We ran DFT-HSE06 on BaO9Pb2Sc4 (R-3m, No. 166) (remark: doubtful: the cell and its end members may not have kept one structure) and found that its energy of mixing from Ba3Sc4O9 and Pb3Sc4O9 in the R-3m structure is -32.55 meV/atom.
We ran DFT-PBEsol on Ba2O9PbSc4 (R-3m, No. 166) (remark: doubtful: the cell and its end members may not have kept one structure) and found that its energy of mixing from Ba3Sc4O9 and Pb3Sc4O9 in the R-3m structure is 26.83 meV/atom.